Computed values

PBEsol+U gives 2H-BaCoO₃ (#194) (remark: without LO-TO splitting) a highest phonon wavenumber at q = 0 (without LO–TO splitting) of 649 1/cm.